Simulation summary

Calculations on tetrakis(dimethylamido)hafnium adsorbed on a full inhibitor layer of butylphosphonic acid (bound by BuPO3H2 → PC4H10O3* + ½ H2; 5.7 per nm²) on bare (0001) face of ruthenium (1.57 nm² periodic slab model) with transition-state theory on r2SCAN+rVV10 (remark: not checked against measurements; the reference layer relaxed to a lower form; with estimated vibrations) yield an Arrhenius activation energy for molecular desorption (250 °C) of 0.67 eV, a log10 of the pre-exponential for desorption of the adsorbed molecule without reaction, in s⁻¹, at 250 °C of 19.1, a lg(k<sub>des</sub>/s⁻¹), molecular desorption, T = 150 °C of 11.1 and a lg(k<sub>des</sub>/s⁻¹), molecular desorption, T = 250 °C of 12.7.